Computed values

r2SCAN gives V_Al near the Al₀.₂₅Ga₀.₇₅N/GaN(0001) interface, with the Al₀.₂₅Ga₀.₇₅N pseudomorphic (6.1 Å deep in Al₀.₂₅Ga₀.₇₅N, from interface 2 (N-polar (0001̄) GaN against Al₀.₂₅Ga₀.₇₅N), 4-fold N coordinated) (remark: one site in one model; one charge is only metastable; the defect moves or rebonds away from this site; a broken-symmetry spin state; the same calculation in HSE06 missed its lab check) an ε(+2/+1) − E_VBM, GaN of -0.01 eV.